Computed values

1. ZnAlAsS (R3m): r²SCAN mean atomic volume 21.3 A^3/atom
2. intermetallic PtCu<sub>2</sub> (P-62m, #189), on the lattice of NiCu2: PBEsol electronic density of states near the Fermi level (within about 0.2 eV) 0.455 states/eV per atom
3. YPb (Cmcm): HSE06 (remark: without LO-TO splitting) top zone-centre optical mode 156 1/cm
4. AuAsO4 (I-4): PET-MAD-S 1.6 (machine-learned potential) mean atomic volume 13.5 A^3/atom
5. CaGeP<sub>2</sub>O<sub>8</sub> (C2/m, #12): r²SCAN calculated E<sub>g</sub>^dir 5.103 eV
6. HfRhPtPd (Pmmm): SevenNet-l3i5 (machine-learned potential) lowest zone-center optical phonon frequency (negative if imaginary) 96.39 1/cm
7. ordered Cd<sub>0.5</sub>Hg<sub>0.5</sub>Se (P3m1, #156): r²SCAN lowest zone-center optical phonon frequency (negative if imaginary) 19.09 1/cm
8. Ba2SrZnS4 (P2/m): evGW@r2SCAN calculated E<sub>g</sub>^dir 3.188 eV